[rev-vdW-DF2] layer of PhEt(ads) on Mo(111), 1.55 nm² cell, PhEt: ethylbenzene (remark: not checked against measurements; lies above a mixture of thinner and denser layers in rev-vdW-DF2): integral adsorption energy per adsorbate at 1.3 nm⁻² (negative if bound) = -2.08 eV
[RPBE//rev-vdW-DF2] Al3Sc(111) slab with Al/Sc termination and a CH3 adsorbate layer, slab cell with a surface area of 1.16 nm² (remark: not checked against measurements; at best metastable in rev-vdW-DF2; a forced packing, past saturation): integral adsorption energy per adsorbate at 11.2 nm⁻² (negative if bound) = -0.90 eV
[r2SCAN+rVV10//rev-vdW-DF2] 1,3-cyclohexadiene overlayer on rhodium(111), 1.57 nm² cell, chd: 1,3-cyclohexadiene (remark: not checked against measurements; at best metastable in rev-vdW-DF2; a forced packing, past saturation; the slab's lower magnetic state isn't used): integral adsorption energy per adsorbate at 4.5 nm⁻² (negative if bound) = -0.98 eV
[r2SCAN+rVV10//rev-vdW-DF2] an adlayer of NO on Al-terminated Al3Ta(110), 1.4 nm² cell (remark: not checked against measurements; the surface itself rearranges; at best metastable in rev-vdW-DF2; lies above a mixture of thinner and denser layers in rev-vdW-DF2): integral adsorption energy per adsorbate at 4.3 nm⁻² (negative if bound) = -2.36 eV
[rev-vdW-DF2] N(CH3)3-covered Al-terminated θ-CuAl2(001), slab cell with a surface area of 1.46 nm² (remark: not checked against measurements): integral adsorption energy per adsorbate at 0.7 nm⁻² (negative if bound) = -0.98 eV, integral adsorption energy per adsorbate at 1.4 nm⁻² (negative if bound) = -0.92 eV, integral adsorption energy per adsorbate at 2.1 nm⁻² (negative if bound) = -0.88 eV, integral adsorption energy per adsorbate at 2.7 nm⁻² (negative if bound) = -0.84 eV
[rev-vdW-DF2] CO/RhSi(011) adlayer system with Si termination (MnP-type, b < a < c), slab cell with a surface area of 1.58 nm² (remark: not checked against measurements; lies above a mixture of thinner and denser layers in rev-vdW-DF2): integral adsorption energy per adsorbate at 7.6 nm⁻² (negative if bound) = -1.04 eV
[optB88-vdW//rev-vdW-DF2] CoAl(110) slab with Al/Co termination and a CO adsorbate layer, slab cell with a surface area of 0.91 nm² (remark: not checked against measurements): integral adsorption energy per adsorbate at 1.1 nm⁻² (negative if bound) = -2.23 eV, integral adsorption energy per adsorbate at 6.6 nm⁻² (negative if bound) = -2.16 eV, integral adsorption energy per adsorbate at 8.8 nm⁻² (negative if bound) = -2.04 eV, integral adsorption energy per adsorbate at 9.9 nm⁻² (negative if bound) = -1.85 eV, integral adsorption energy per adsorbate at 11.0 nm⁻² (negative if bound) = -1.69 eV, integral adsorption energy per adsorbate at 13.2 nm⁻² (negative if bound) = -1.44 eV
[RPBE//rev-vdW-DF2] an adlayer of AlCl on Al-terminated RuAl(100), 1.07 nm² cell (remark: not checked against measurements): integral adsorption energy per adsorbate at 9.3 nm⁻² (negative if bound) = -1.32 eV